Computed values

I4/mcm strontium disulfide (100) on top of Pmc21 AlGaN2 (110) [wurtzite (10-10)]
functional: r2SCAN+rVV10
separation work: 1.02 J m⁻²
smallest cross-interface atomic separation: 1.76 Å
interface dipole barrier: -0.245 eV

Fm-3m Rh2P(100) on Pm-3m LaMg(100), fit 3
functional: r2SCAN+rVV10
separation work: 4.16 J m⁻²
smallest cross-interface atomic separation: 2.73 Å
work function difference (film minus the substrate): 2.04 eV

Fm-3m Xe(110) on P4/ncc Sr3SiO5(110)
functional: r2SCAN+rVV10 with HSE06 band edges
valence-band edge of the film above that of the substrate: -3.20 eV
conduction-band edge of the film above that of the substrate: -1.84 eV

P63/mmc MgMoN2 (10-10)/I-42d zinc silicon arsenide (100) heterojunction
functional: r2SCAN+rVV10 with HSE06 band edges
valence-band edge of the film above that of the substrate: 1.23 eV
conduction-band edge of the film above that of the substrate: 0.814 eV

P4/nmm zirconium monosulfide (001) on top of Fm-3m barium sulfide (100)
functional: r2SCAN+rVV10
remark: this method failed a lab check: work of separation
separation work: 0.443 J m⁻²

Im-3m W(110) on I4/mmm TiAl3(112)
functional: r2SCAN+rVV10
separation work: 4.85 J m⁻²
smallest cross-interface atomic separation: 2.65 Å
work function difference (film minus the substrate): 0.834 eV

P-31m cadmium metaarsenate (10-10) on top of R-3m cesium oxide (0001)
functional: r2SCAN+rVV10
separation work: 0.851 J m⁻²
smallest cross-interface atomic separation: 2.97 Å
interface dipole barrier: 4.78 eV

I4/mmm BaO2(001) on C2/c BiVO4(010)
functional: r2SCAN+rVV10 with HSE06 band edges
valence-band edge of the film above that of the substrate: 1.80 eV
conduction-band edge of the film above that of the substrate: 2.52 eV